When the V_As⁰ defect (site 3 of 5) in As5 Ga2 In4 P1 (space group #6) (periodic cell with 24 atoms) is calculated with r²SCAN, the average nearest-neighbor outward relaxation at the defect site is -0.162 Å and the maximum displacement of a host atom from its unrelaxed position is 0.492 Å.
When wurtzite-stannite MgCu₂SiSe₄ is calculated with DD-RSH-CAM, the calculated max. energy gap near E_F is 2.659 eV and the calculated HOMO-LUMO gap is 2.659 eV.
When Ag1 Al1 Co2 (space group #156) is calculated with PET-OMat-S (machine-learned potential), the G_VRH is 48.39 GPa, the VRH Young's modulus is 129.9 GPa, the elastic tensor component C11 is 198.7 GPa, the elastic tensor component C12 is 117.8 GPa, the elastic tensor component C13 is 93.41 GPa and the elastic tensor component C33 is 227.6 GPa.
When a (0001) thin film of Pd1 Rh1 (t_film ≈ 9 Å, surface ∥ parent {0001}_hex, Au replacing the outermost Pd) is calculated with PBEsol (remark: doubtful), the thickness excluding van der Waals radii is 6.981 Å and the distance from a substituted site to the nearest host atom in the film is 2.894 Å.
When Ag4 As1 Sb3 Se8 (space group #166) is calculated with LDA (remark: doubtful: it includes the strain energy of another functional's geometry), the formation energy is -0.12 eV per atom.
We ran HSE06 on the (10-10) surface of Sc3RuGa2Al3 (space group P-62m) (17.2 Å film) and found that its work function φ is 3.64 eV.
When the (110) surface plane of Co1 Mn1 Si1 V1 (space group #216) (film thickness 4.0 Å) is calculated with optPBE-vdW (remark: doubtful), the work function φ is 4.75 eV.
We ran PBEsol on Cu1 Ta1 (space group #129) and found that its B_0 is 191 GPa.